We ran r²SCAN on RuInSi2P5(010) (space group P1) (remark: may be polar) and found that its surface energy per unit area is 1.06 J/m2. We ran r²SCAN on Ti3PtAu2BN2(0001) (space group P-3m1) and found that its surface energy per unit area is 0.91 J/m2. We ran r²SCAN on the (111) surface of Cs8(NO2)(N3)7 (space group Pmm2) and found that its surface energy per unit area is 0.21 J/m2. When ScGaO3(11-20) (space group P6_3cm) is calculated with r²SCAN, the surface energy per unit area is 1.12 J/m2.